Crystal & Space group & Case & Functional & Remark & Result \\
\hline
MoP & P-6m2 & Ag on Mo's site & optB86b-vdW on r2SCAN geometries & not checked against measurements & dissolution energy of Ag with elemental bulk Ag and Mo as reference states 3.21 eV \\
Ta$_{4}$N$_{5}$ & I4/m, No. 87 & rhodium substituting for tantalum & r²SCAN & not checked against measurements & dissolution energy of Rh with elemental bulk Rh and Ta as reference states 4.31 eV \\